Computed values

Calculations on W2SSe2Te (P3m1) (ordered P3m1 structure with 10% unlike-atom pairs) with DFT-HSE06 (remark: doubtful: it includes the strain energy of another functional's geometry) yield an E_rel (reference: P3m1 ordering, 0% unlike pairs) of 4.992 meV atom⁻¹.
Calculations on Ga2TeSe (P3m1) (P3m1 order with 17% unlike pairs) with PBE+D3(BJ) yield an E_rel (reference: P3m1 ordering, 0% unlike pairs) of -0.227 meV atom⁻¹.
With PBE+D3, we obtain for In4TeSe2S (P3m1) (ordered P3m1 structure with 12% unlike-atom pairs) (remark: doubtful: it includes the strain energy of another functional's geometry) an E_rel (reference: P3m1 ordering, 0% unlike pairs) of -0.110 meV atom⁻¹.